Calculated properties

Calculations on Pd_Hf in monoclinic HfO₂ (#14) (charge -3, spin 1/2, about C1 symmetry, nucleus: Hf with 7 O at 1.95 to 2.29 Å, 3.67 Å from the atom with the most spin) with DD-PBE0 on HSE06 geometries yield a net spin on the atom (in its Voronoi cell) of 0.007 electrons.